First-principles data

At the optB88-vdW level, TaNbW$_2$ [C2/c, monoclinic] shows an E$_{form}$ of -0.06 eV/atom. At the r2SCAN level, smithsonite (zinc(II) carbonate) [R$\bar{3}$c, rhombohedral] shows a theoretical energy band gap of 4.20 eV. At the PET-OMAD-S (machine-learned potential) level, NbWO$_5$ [Pmc2$_1$, orthorhombic] shows a V/N of 16.5 Å³/atom. According to MACE-MPA-0 (machine-learned potential), Pb$_4$Sn$_3$Se$_7$ [R$\bar{3}$m, rhombohedral] (-2% biaxial strain parallel to (0001)) has a V/N of 28.6 Å³/atom. At the r2SCAN level, Nb$_2$CuAl [Pmmm, orthorhombic] (+2% biaxial strain parallel to (001)) (remark: without LO-TO splitting) shows an ω$_{max}$(Γ) of 340 cm⁻¹. At the PBE level, NbTiCSi [P4/mmm, tetragonal] (at 4.5 GPa) shows an a-axis lattice constant of 3.321 angstrom, a unit-cell edge length c of 4.850 angstrom, a density ρ of 5.615 g/cm^3, an average nearest-neighbor distance of 2.348 angstrom, a minimum first-shell distance around Si of 2.348 angstrom and a first-shell Si bond distance (max.) of 2.425 angstrom. According to PBE, TiNbAl2 [P3m1] has an a-axis lattice constant of 2.939 angstrom, a unit-cell edge length c of 27.52 angstrom, a density ρ of 4.713 g/cm^3 and an average nearest-neighbor distance of 2.832 angstrom. At the PBE level, Mg$_2$TiSiO$_6$ [R3, rhombohedral] (-1.6% biaxial strain parallel to (10$\bar{1}$0)) shows an average electron effective mass of 2.20 mₑ. According to PBEsol+D3(BJ), Ga$_3$Se$_2$S [Cm, monoclinic] has a hole effective mass (harmonic mean over directions) of 0.251 mₑ. At the PBE level, CoNi3Si8 [Cmmm] shows an electronic density of states near the Fermi level (within about 0.4 eV) of 0.214 states/eV per atom. At the PBE+D3(BJ) level, Mo$_2$V$_2$S$_7$Te [P3m1, trigonal] (+2% biaxial strain in (0001), no Poisson relaxation) shows a net spin moment of 0.13 Bohr magnetons per atom. At the PET-MAD-S 1.6+D3(BJ) (machine-learned potential) level, Sr$_2$HfTiO$_6$ [I4/m, tetragonal] shows a V/N of 12.7 Å³/atom. At the PBE0@PBE level, BaCa$_2$S$_3$ [P$\bar{3}$m1, trigonal] shows a theoretical direct band gap of 4.314 eV. According to MACE-MPA-0 (machine-learned potential), InGaN$_2$ [Cm, monoclinic] (shear strain of +3.6% between the [100] and [010] directions) has a strain energy per atom of 3.119 meV/atom and a shear component of the stress tensor of 2.033 GPa. At the LDA level, SiGe [P6$_3$/mmc, hexagonal] shows a V/N of 17.2 Å³/atom. According to PBE, palladium diantimonide [C2/c, monoclinic] (-1.2% biaxial strain parallel to (001)) has a strain energy per atom of 2.351 meV/atom and an avg. in-plane stress (+ = tension) of -1.174 GPa.